Calculated properties

[r2SCAN+D4] LuOBr, sheet, two layers, parallel, Br over O: E_vac − E_CBM = 3.21 eV
[MACE-MPA-0 (machine-learned potential)] Ni4InSb (space group F-43m, cubic): bulk modulus B_0 = 127 GPa
[r2SCAN] TiMnV4Mo2 (space group Pmmn, orthorhombic), 2 + 2 superlattice: ρ = 7.459 g/cc, mean nearest-neighbor separation = 2.523 angstrom, cell length a = 3.017 angstrom, lattice parameter b = 4.382 angstrom, lattice parameter c = 16.79 angstrom, average nearest-neighbor distance around Ti (CN = 14) = 2.840 angstrom
[r2SCAN] BaSrCaSnO (space group Pmm2, orthorhombic), 2 + 2 superlattice: ρ = 4.780 g/cc, mean nearest-neighbor separation = 2.748 angstrom, cell length a = 5.123 angstrom, lattice parameter b = 5.299 angstrom, lattice parameter c = 10.23 angstrom, average nearest-neighbor distance around Sr (CN = 2) = 2.631 angstrom
[PBEsol] RbBaP (space group F-43m): bulk modulus B_0 = 25 GPa
[r2SCAN] V2Rh (space group C2/m, monoclinic): density of electronic states g(E) within roughly 0.4 eV on either side of the Fermi level = 0.973 states/eV per atom
[rSCAN] TiTaBi (space group P4/nmm, tetragonal) (remark: doubtful: the average over energy may be far from the value at the Fermi level itself, and can even change the other way): density of electronic states g(E) within roughly 0.4 eV on either side of the Fermi level = 0.637 states/eV per atom
[r2SCAN+SOC] V2B3 (space group Cmcm, orthorhombic) (remark: doubtful: it includes the strain energy of another functional's geometry): ΔH_f = -0.85 eV per atom [observed: formation enthalpy = -82.5 kcal/mol, or -0.716 eV/atom (298 K)]
[PET-OMat-S (machine-learned potential)] Fe2CoAl2Ga2 (space group Fmmm, orthorhombic), 1 + 1 superlattice: bulk modulus B_0 = 147 GPa
[HSE06] CsRbH2Te2 (space group P21/m, monoclinic), 2 + 2 superlattice: ΔH_f = -0.62 eV per atom
[DD-r2SCANH] CsKCAs2 (space group Cm), 1 + 1 superlattice: computed band-gap energy = 2.87 eV
[PBEsol] Ag3In (space group I4/mmm, tetragonal): density of electronic states g(E) within roughly 0.4 eV on either side of the Fermi level = 0.285 states/eV per atom
[AM05] Fe2Pt3Co (space group P4/mmm, tetragonal) (remark: doubtful: it includes the strain energy of another functional's geometry): ΔH_f = -0.14 eV per atom
[HSE06+D3] PbZnSeTe, 2D form, two layers, turned 180°, Se over a hollow (remark: doubtful): ionisation energy = 5.73 eV
[LDA] GeSeS (space group P-4m2, tetragonal), 2 + 2 superlattice: computed band-gap energy = 0.00 eV
[RPA@PBEsol] Co2GaGe (space group Fm-3m) (remark: doubtful: it includes the strain energy of another functional's geometry): ΔH_f = -0.07 eV per atom
[PBEsol] MgCdTe2 (space group P-6m2), 2 + 2 superlattice: atomic volume = 26.6 Å³ per atom
[HSE06] TaAs (space group I41md): computed band-gap energy = 0.00 eV
[PET-OMat-S (machine-learned potential)] Ti4Sn2CP (space group P-6m2, hexagonal), 2 + 2 superlattice: ΔH_f = -0.75 eV per atom
[SevenNet-0 (machine-learned potential)] V4W2MnFe (space group Pmm2, orthorhombic): atomic volume = 13.3 Å³ per atom
[PBEsol] Mo2SiP (space group P21/c, monoclinic), 2 + 2 superlattice: ΔH_f = -0.50 eV per atom
[r2SCAN] ZrTiIr6 (space group R-3m, rhombohedral), 2 + 2 superlattice: ρ = 17.94 g/cc, mean nearest-neighbor separation = 2.722 angstrom, cell length a = 5.532 angstrom, lattice parameter c = 27.07 angstrom, average nearest-neighbor distance around Ti (CN = 12) = 2.744 angstrom, average nearest-neighbor distance around Zr (CN = 12) = 2.787 angstrom
[GFN1-xTB (tight binding)] ZrTiS2 (space group Pmmn, orthorhombic), 2 + 2 superlattice (remark: doubtful: it relaxed to a cell whose proportions differ from the given one's by over 8%): density of electronic states g(E) within roughly 0.4 eV on either side of the Fermi level = 2.552 states/eV per atom
[r2SCAN+D3(BJ)] SnPbO2 (space group P4mm, tetragonal), 1 + 1 superlattice: ρ = 8.052 g/cc, mean nearest-neighbor separation = 2.234 angstrom, cell length a = 3.877 angstrom, lattice parameter c = 4.910 angstrom, average nearest-neighbor distance around Sn (CN = 4) = 2.196 angstrom, average nearest-neighbor distance around Pb (CN = 4) = 2.346 angstrom